Crystal  Symmetry  Case  Functional  Result
Ba$_{3}$Te$_{2}$Se  Immm, #71  valence-band holes  r2SCAN with spin–orbit coupling  (PF/τ)_max (300 K, abs(S) ≥ 100 μV/K) 7.3 ×10¹⁰ W/(m K² s)
WZ AlAs  -  valence-band holes  HSE06 with spin–orbit coupling  maximum power factor per unit relaxation time (PF/τ) at 300 K 5.1 ×10¹⁰ W/(m K² s); maximum power factor per unit relaxation time (PF/τ) at 600 K 18 ×10¹⁰ W/(m K² s); maximum power factor per unit relaxation time (PF/τ) at 900 K 39 ×10¹⁰ W/(m K² s)
AlPS$_{4}$  I222, #23  valence-band holes  HSE06 with spin–orbit coupling  maximum power factor per unit relaxation time (PF/τ) at 300 K 11 ×10¹⁰ W/(m K² s); maximum power factor per unit relaxation time (PF/τ) at 600 K 24 ×10¹⁰ W/(m K² s); maximum power factor per unit relaxation time (PF/τ) at 900 K 31 ×10¹⁰ W/(m K² s)
LaAsO$_{3}$  P2$_{1}$/m, #11  valence-band holes  r2SCAN with spin–orbit coupling  (PF/τ)_max (300 K, abs(S) ≥ 100 μV/K) 11 ×10¹⁰ W/(m K² s)